Computed values

Task: estimate the rev-vdW-DF2//r2SCAN+rVV10 result for the removal of one surface atom as RuO3(g) on clean Ru(10-10) surface after uptake of 13.1 O atoms/nm² (0.92 nm² surface cell) (remark: not checked against measurements; an upper bound; r2SCAN+rVV10's magnetism here may be an artefact).
Answer: energy of removal at the most favourable site found, using surface ligands where any are needed 5.63 eV

Q: What does RPBE//r2SCAN+rVV10 give for the removal of one surface atom as PtH3(g) on clean Pt(111) surface after uptake of 30.0 H atoms/nm² (0.80 nm² surface cell) (remark: not checked against measurements; a rebuilt layer, which a real surface needn't reach; an upper bound)?
A: The energy of removal at the most favourable site found, using surface ligands where any are needed is 2.72 eV.

Q: What does RPBE//r2SCAN+rVV10 give for the removal of one surface atom as TiH(g) on H-adsorbed TiN(100) (θ = 16.8 H/nm², initially adsorbate-free surface) (0.71 nm² surface cell) (remark: not checked against measurements; a rebuilt layer, which a real surface needn't reach; an upper bound)?
A: The energy of removal at the most favourable site found, using surface ligands where any are needed is 6.37 eV.

Q: What does RPBE//r2SCAN+rVV10 give for the removal of one surface atom as H2O(g) on 1.9 HF/nm² adsorbed on hydroxylated monoclinic HfO2(001) with an initial bridging-OH coverage of 7.6 nm⁻² (1.05 nm² surface cell) (remark: not checked against measurements; an upper bound)?
A: The energy of removal at the most favourable site found, using surface ligands where any are needed is 0.48 eV.

Task: estimate the HSE06//r2SCAN+rVV10 result for the removal of one surface atom as AlBr3(g) on HBr-modified α-Al2O3(0001) (5.1 molecules/nm² adsorbed on the bare surface) (1.37 nm² surface cell) (remark: not checked against measurements; an upper bound).
Answer: energy of removal at the most favourable site found, using surface ligands where any are needed 5.47 eV

Task: estimate the r2SCAN+rVV10 result for the removal of one surface atom as SiO(g) on slab of Si0.5Ge0.5(100)-(2×1) with each dimer atom's dangling bond saturated by one H and a further 1.6 O atoms adsorbed per nm² (1.23 nm² surface cell) (remark: not checked against measurements; a rebuilt layer, which a real surface needn't reach; an upper bound; one random arrangement of the alloy).
Answer: energy of removal at the most favourable site found, using surface ligands where any are needed 4.68 eV

Task: estimate the RPBE//r2SCAN+rVV10 result for the removal of one surface atom as SiF(g) on Si(100)-(2×1):H (one H on each dimer atom) with 1.7 H per nm² replaced by F (1.18 nm² surface cell) (remark: not checked against measurements; an upper bound).
Answer: energy of removal at the most favourable site found, using surface ligands where any are needed 5.32 eV

Q: What does r2SCAN+rVV10 give for the removal of one surface atom as Cu(g) on clean Cu(100) surface (1.01 nm² surface cell) (remark: not checked against measurements; an upper bound)?
A: The energy of removal at the most favourable site found, using surface ligands where any are needed is 4.73 eV.

Task: estimate the rev-vdW-DF2//r2SCAN+rVV10 result for the removal of one surface atom as GaCl3(g) on OH/H2O-terminated GaN(0001) (3:1, one ligand on every top Ga) after HCl adsorption at 5.7 nm⁻² (1.05 nm² surface cell) (remark: not checked against measurements; a rebuilt layer, which a real surface needn't reach; an upper bound; the polar slab has an unscreened field; the starting surface has a lower form).
Answer: energy of removal at the most favourable site found, using surface ligands where any are needed 2.69 eV

Q: What does HSE06//r2SCAN+rVV10 give for the removal of one surface atom as GaBr3(g) on initially clean a-InGaZnO4 after O → 2 Br exchange at 3.4 O sites per nm² (1.16 nm² surface cell) (remark: not checked against measurements; a rebuilt layer, which a real surface needn't reach; an upper bound; one patch of a glass that a learned potential made)?
A: The energy of removal at the most favourable site found, using surface ligands where any are needed is 2.26 eV.

Q: What does rev-vdW-DF2//r2SCAN+rVV10 give for the removal of one surface atom as Al(g) on clean Al(111) surface after uptake of 29.0 H atoms/nm² (0.83 nm² surface cell) (remark: not checked against measurements; a rebuilt layer, which a real surface needn't reach; an upper bound)?
A: The energy of removal at the most favourable site found, using surface ligands where any are needed is 3.18 eV.

Task: estimate the RPBE//r2SCAN+rVV10 result for the removal of one surface atom as ZnF2(g) on initially bare wurtzite ZnO(10-10), after adsorbing 1.5 HF per nm² (1.34 nm² cell) (remark: not checked against measurements; an upper bound).
Answer: energy of removal at the most favourable site found, using surface ligands where any are needed 2.26 eV

Q: What does r2SCAN+rVV10 give for the removal of one surface atom as TiF4(g) on HF/TiO2(110) (rutile, 3.5 molecules nm⁻² adsorbed on the clean surface) (1.15 nm² surface cell) (remark: not checked against measurements; a rebuilt layer, which a real surface needn't reach; an upper bound; sensitive to the slab's thickness)?
A: The energy of removal at the most favourable site found, using surface ligands where any are needed is 5.23 eV.

Q: What does HSE06//r2SCAN+rVV10 give for the removal of one surface atom as ZrCl4(g) on m-ZrO2(-111), initially bare, θ(HCl) = 3.0 nm⁻² (1.33 nm² surface cell) (remark: not checked against measurements; an upper bound)?
A: The energy of removal at the most favourable site found, using surface ligands where any are needed is 4.43 eV.

Q: What does RPBE//r2SCAN+rVV10 give for the removal of one surface atom as CCl4(g) on 4H-SiC(0001), with one H on each top Si atom, after adsorbing 6.1 HCl per nm² (0.98 nm² cell) (remark: not checked against measurements; a rebuilt layer, which a real surface needn't reach; an upper bound; on the hexagonally stacked one of this polytype's two terraces)?
A: The energy of removal at the most favourable site found, using surface ligands where any are needed is 6.48 eV.

Task: estimate the r2SCAN+rVV10 result for the removal of one surface atom as SiCl4(g) on α-quartz SiO2(0001) with 9.7 geminal silanols per nm², after replacing 9.7 OH per nm² by Cl (1.44 nm² surface cell) (remark: not checked against measurements; a rebuilt layer, which a real surface needn't reach; an upper bound).
Answer: energy of removal at the most favourable site found, using surface ligands where any are needed 0.38 eV